Simulation summary

According to r²SCAN, B6C (R-3m) has a lowest ω_opt(Γ) (< 0 if imaginary) of 435.1 cm-1.
According to GGA-PBEsol, barium nickel oxide (Ba3NiO4) (R-3c) (-2.4% uniaxial strain along [11-20]) has a lowest ω_opt(Γ) (< 0 if imaginary) of 56.53 cm-1.
At the r²SCAN level, CaSWO6 (P3) shows a lowest ω_opt(Γ) (< 0 if imaginary) of 114.9 cm-1.
At the GGA-PBEsol level, intermetallic RuCu2Al2 (Cm) shows a lowest ω_opt(Γ) (< 0 if imaginary) of 136.3 cm-1, a dimensionless electron–phonon coupling λ_el-ph of 0.281 and an electronic mean free path ℓ at room temperature of 7.170 nm.